First-principles data

formula  symmetry  system  theory  remark  binding energy E_b of one inserted He atom [eV]  volume occupied by a single inserted He atom [Å^3]
cubic GeNb  P2_13  helium interstitial (He_i)  r2SCAN  in a cell of 16 atoms  -2.95  7.1